Compound  Space group  System  Theory  Remark  ¹⁸¹Ta anisotropic hyperfine parameter b (A∥ = a + 2b) [MHz]
monoclinic HfO2  P21/c  Ta on Hf's site, charge 0, spin 1/2, about C1 symmetry, nucleus: Ta with 7 O at 2.01 to 2.22 Å, part of the defect and with the most spin  DD-PBE0 on HSE06 geometries  transition-metal guests' couplings missed their lab check; the orbital term is left out, and may be large; the isotropic part lacks core polarization  76.9